Formula  Space group  System  Method  r_min(Sr–As), charge state q = 0 [Å]  Distance of the Sr atom from the lattice site, charge 0 [Å]  r_min(Sr–As), charge state q = -1 [Å]  Distance of the Sr atom from the lattice site, charge -1 [Å]
Al8 As7 Sb1  No. 216  Sr_Al center, an ordered alloy, on the 16e site with 4 As neighbours at a mean 2.48 Å  DD-RSH-CAM  2.87  0.68  2.87  0.07